Task: estimate the r2SCAN meta-GGA result for an H atom (neighbours Zn at 1.71 Å (which has 4 O), Ga at 1.76 Å (5 O); nearest O at 2.55 and 2.60 Å) at interstitial H (charge -1; as H on metal; nearest metals Zn at 1.7 Å, Ga at 1.8 Å, In at 2.6 Å, Ga at 3.2 Å and Zn at 3.2 Å) in amorphous multicomponent oxide with In, Ga and Zn cations in a mole ratio of 3:1:2 (remark: such values missed their lab check, which had only other elements; a learned potential made the glass; usually not the lowest form at this charge).
Answer: electric quadrupole coupling constant C_Q of the ²H nucleus -0.040 MHz and quadrupolar asymmetry parameter η<sub>Q</sub> 0.79

Task: estimate the r2SCAN meta-GGA result for an H atom (neighbours In at 1.84 Å (which has 3 O), In at 1.96 Å (5 O); nearest O at 2.65 and 2.68 Å) at an O vacancy holding two H (charge +2; as one H on metal and a hydroxyl; the missing O was bonded to 2 In and 1 Zn; nearest metals In at 2.1 Å, Zn at 2.1 Å, In at 2.2 Å, Ga at 2.9 Å and Zn at 3.4 Å) in amorphous InGaZnO<sub>4</sub> cooled from the melt at 3 K/ps (remark: such values missed their lab check, which had only other elements; a learned potential made the glass).
Answer: electric quadrupole coupling constant C_Q of the ²H nucleus 0.060 MHz and quadrupolar asymmetry parameter η<sub>Q</sub> 0.23

Q: What does LAK on r2SCAN geometries give for an H atom (of a hydroxyl; nearest O at 1.051 and 1.40 Å; its O has In at 2.17 Å (which has 6 O), In at 2.28 Å (6 O), In at 2.46 Å (4 O)) at interstitial H (charge -1; as a hydroxyl; nearest metals Zn at 2.4 Å, Zn at 2.5 Å, In at 2.6 Å, In at 2.6 Å and In at 2.7 Å) in amorphous In-Ga-Zn oxide (In:Ga:Zn = 2:1:3) (remark: such values missed their lab check, which had only other elements; a learned potential made the glass; metals trap two of the electrons, and in HSE06 such forms are almost never as stable as charge +1; includes a lasting rearrangement of the glass)?
A: The electric quadrupole coupling constant C_Q of the ²H nucleus is 0.097 MHz and the quadrupolar asymmetry parameter η<sub>Q</sub> is 0.07.

Q: What does r2SCAN meta-GGA give for an H atom (of a hydroxyl; nearest O at 0.976 and 1.74 Å; its O has Zn at 1.94 Å (which has 4 O), In at 2.33 Å (4 O), In at 2.47 Å (7 O)) at interstitial H (charge -1; as a hydroxyl; nearest metals Zn at 2.4 Å, Zn at 2.5 Å, In at 2.6 Å, In at 2.6 Å and In at 2.8 Å) in a-InZnO (In:Zn = 1:2) (remark: such values missed their lab check, which had only other elements; a learned potential made the glass; it may ionize in a larger cell; metals trap two of the electrons, and in HSE06 such forms are almost never as stable as charge +1; includes a lasting rearrangement of the glass)?
A: The electric quadrupole coupling constant C_Q of the ²H nucleus is 0.246 MHz and the quadrupolar asymmetry parameter η<sub>Q</sub> is 0.06.